Q: What does transition-state theory on optB88-vdW//r²SCAN+rVV10 (no better than guessing on published processes) give for the initial uptake of tetrakis(dimethylamido)molybdenum after the inhibitor acetic acid (100 Pa; a full layer wherever it stays) on bare TiN(100) vs. a-SiO₂, σ(OH) = 4.1 nm⁻² (precursor at 10 Pa) (remark: r2SCAN+rVV10 missed its lab check on sticking probabilities; first steps on ideal surfaces, not a film's selectivity; one patch of a glass that a learned potential made; the limits are for a further step that takes 1 s or no time; the slab has a lower form; this approach missed its lab check on selectivity; uptake on SiO2 is rough; uptake on TiN(100) may be too low)?
A: The lower limit of log10(uptake rate on TiN(100) / uptake rate on SiO₂) at 150 °C is -36.4 and the upper limit of lg(R_TiN(100)/R_SiO₂) at T = 150 °C is -31.8.